With BEEF-vdW on rev-vdW-DF2 geometries, we obtain for an ordered monolayer of the phosphonic acid C6H2F5O3P (R-PO(OH)2 → RPO3H* + ½ H2, R = pentafluorophenyl) on bare Cu(111) (3.04 molecules per nm², 1 per cell) (remark: not checked against measurements) a reaction energy per molecule relative to the uncoated surface and gas-phase molecules (negative = favorable) of -1.26 eV and a bare-substrate work function of 4.97 eV.